PdV$_2$Se$_2$S$_4$ in C2/m, #12 / r2SCAN+rVV10 / states at the Fermi level per eV per atom of its element (Pd 4d): 0.15 / states at the Fermi level per eV per atom of its element (V 3d): 0.44 / states at the Fermi level per eV per atom of its element (Se 4p): 0.13 / states at the Fermi level per eV per atom of its element (S 3p): 0.088
platinum silicide in Cmcm, #63 / DFT (r2SCAN) / states at the Fermi level per eV per atom of its element (Pt 5d): 0.14 / states at the Fermi level per eV per atom of its element (Si 3p): 0.28